SnGeO3 (space group C2/c); r2SCAN; heat capacity per unit mass at constant volume and 298 K 0.407 J/g·K
CuMgS2O8 (space group P21/c); r2SCAN; heat capacity per unit mass at constant volume and 298 K 0.683 J/g·K
ordered HfSe1.5S0.5 (space group Pmn21); r2SCAN+rVV10; heat capacity per unit mass at constant volume and 298 K 0.226 J/g·K
RhLi4SbO6 (space group C2); r2SCAN; heat capacity per unit mass at constant volume and 298 K 0.649 J/g·K
MoF3 (molybdenum trifluoride) (space group R-3c); r2SCAN+U; heat capacity per unit mass at constant volume and 298 K 0.542 J/g·K
tetragonal CsAuBr3 perovskite (space group I4/mmm); r2SCAN+rVV10; heat capacity per unit mass at constant volume and 298 K 0.214 J/g·K
rhombohedral boron carbide; r2SCAN; heat capacity per unit mass at constant volume and 298 K 0.926 J/g·K
Ba2CoO6H6 (space group P21/c); r2SCAN+U; heat capacity per unit mass at constant volume and 298 K 0.556 J/g·K
pyrite-type MgSe2 (space group Pa-3); r2SCAN; heat capacity per unit mass at constant volume and 298 K 0.385 J/g·K
Ga2PbO4 (space group Ama2); r2SCAN; heat capacity per unit mass at constant volume and 298 K 0.331 J/g·K
In2AlCrO6 (space group R3); r2SCAN+U; heat capacity per unit mass at constant volume and 298 K 0.455 J/g·K
SnMgAg2S4 (space group P-42m); r2SCAN; heat capacity per unit mass at constant volume and 298 K 0.375 J/g·K
Ca2MgC3O9 (space group P31c); r2SCAN; heat capacity per unit mass at constant volume and 298 K 0.819 J/g·K
InPdAgO4 (space group Imma); r2SCAN; heat capacity per unit mass at constant volume and 298 K 0.350 J/g·K
ordered GeSe0.5S1.5 (space group Cm); r2SCAN+rVV10; heat capacity per unit mass at constant volume and 298 K 0.416 J/g·K
SrCo2FeP3O12 (space group Imma); r2SCAN+U; heat capacity per unit mass at constant volume and 298 K 0.584 J/g·K
WCa2N3 (space group P-1); r2SCAN; heat capacity per unit mass at constant volume and 298 K 0.386 J/g·K
KCdZn2B2O6F (space group P-31c); r2SCAN; heat capacity per unit mass at constant volume and 298 K 0.550 J/g·K
Al2Te2Se (space group Imm2); r2SCAN+rVV10; heat capacity per unit mass at constant volume and 298 K 0.294 J/g·K
tetragonal double perovskite AuAgCs2Cl6; r2SCAN+rVV10; heat capacity per unit mass at constant volume and 298 K 0.305 J/g·K
Li2VBr4 (space group Cmmm); r2SCAN+U; heat capacity per unit mass at constant volume and 298 K 0.432 J/g·K
HfPN3 (space group C2/c); r2SCAN; heat capacity per unit mass at constant volume and 298 K 0.310 J/g·K
Ru4MgSr10O20 (space group I4/m); r2SCAN; heat capacity per unit mass at constant volume and 298 K 0.441 J/g·K
MnMgB2O5 (space group P-1); r2SCAN+U; heat capacity per unit mass at constant volume and 298 K 0.776 J/g·K
RhGaMgO4 (space group Imma); r2SCAN; heat capacity per unit mass at constant volume and 298 K 0.483 J/g·K
EuF3 (europium(III) fluoride) (space group Pnma); r2SCAN; heat capacity per unit mass at constant volume and 298 K 0.418 J/g·K
Be2ZnTe3 (space group Cc); r2SCAN; heat capacity per unit mass at constant volume and 298 K 0.282 J/g·K
Ga4SrO7 (space group C2/c); r2SCAN; heat capacity per unit mass at constant volume and 298 K 0.471 J/g·K
Al4SrSb2O12 (space group I4/m); r2SCAN; heat capacity per unit mass at constant volume and 298 K 0.512 J/g·K
NpNa3O4 (space group Fmmm); r2SCAN; heat capacity per unit mass at constant volume and 298 K 0.456 J/g·K
K2Sb4S7 (space group C2/c); r2SCAN+rVV10; heat capacity per unit mass at constant volume and 298 K 0.383 J/g·K
TcRb2F6 (space group P-3m1); r2SCAN; heat capacity per unit mass at constant volume and 298 K 0.507 J/g·K